First-principles data

monoclinic GaInO<sub>3</sub> (Cm); LAK (remark: doubtful: it includes the strain energy of another functional's geometry); formation energy: -2.01 eV/atom
2H-CuScO<sub>2</sub> (P6<sub>3</sub>/mmc); DFT-PBEsol; formation energy: -2.43 eV/atom
Cd4BiAsCl2 (P3m1), 1:1 superlattice; DFT-PBE; formation energy: -0.32 eV/atom
NbVW2Ge4Si4 (Pmmm), 1 + 1 superlattice; PET-OMat-S (machine-learned potential); formation energy: -0.20 eV/atom
tetragonal ordered Ta<sub>2</sub>Mo<sub>0.5</sub>W<sub>0.5</sub>Co (P4/mmm), 1 + 1 superlattice; PET-OMat-S (machine-learned potential); formation energy: -0.10 eV/atom
trigonal ordered Sc<sub>0.5</sub>In<sub>0.5</sub>N (P3m1), 3 + 3 superlattice; DFT-PBE (remark: doubtful: it includes the strain energy of another functional's geometry); formation energy: -0.83 eV/atom
monoclinic NbMoS<sub>4</sub> (Cm); r²SCAN+D3(BJ); formation energy: -1.17 eV/atom
hexagonal ZrMoN<sub>2</sub> (P-6m2); PET-MAD-S 1.6 (machine-learned potential); formation energy: -1.04 eV/atom
PtAu4 (R-3m); DFT-PBE (remark: doubtful: it includes the strain energy of another functional's geometry); formation energy: 0.03 eV/atom
hexagonal LuIr<sub>3</sub>B<sub>2</sub> (P6/mmm); SCAN; formation energy: -0.79 eV/atom
trigonal ordered Hg<sub>0.5</sub>Mg<sub>0.25</sub>Zn<sub>0.25</sub>S (P3m1), 1 + 1 superlattice; DFT-PBEsol; formation energy: -0.62 eV/atom
LaBiTe2F2 (P3m1), 1 + 1 superlattice; WC (remark: doubtful: it includes the strain energy of another functional's geometry); formation energy: -1.77 eV/atom